Calculated properties

- Bi2Mg2NaTl in P4mm: r2SCAN+rVV10 ρ 6.47 g cm⁻³, E_hull (compound itself excluded from the hull) 9 meV/atom, energy of cohesion 2.38 eV per atom
- AgAuF4 in P4/mcc: hybrid DFT (HSE06) net magnetic moment μ 0.00 μB per atom
- rhombohedral La2MnNiO6, start: HSE06: DFT (HSE06) bandgap of the HSE06 calculation used as input to G0W0 2.72 eV
- AuCaLi in Pnma: DFT (r2SCAN) ρ 6.08 g cm⁻³, E_hull (compound itself excluded from the hull) -28 meV/atom, energy of cohesion 2.99 eV per atom, electronic density of states at the Fermi level N(E_F) 0.39 per eV per atom
- BiRhSc in F-43m: DFT (r2SCAN) G 36 GPa, Young's modulus (Y) 98 GPa
- Pt2CuGe in I4/mmm: DFT (r2SCAN) ρ 15.40 g cm⁻³, E_hull (compound itself excluded from the hull) 90 meV/atom, energy of cohesion 5.04 eV per atom, electronic density of states at the Fermi level N(E_F) 0.34 per eV per atom
- Li11N5Sr2 in Cmmm: hybrid DFT (HSE06) computed E_g^dir 2.09 eV
- AuCsFe2O5 in Cmme: r2SCAN+U average volume per atom 16.2 Å3/atom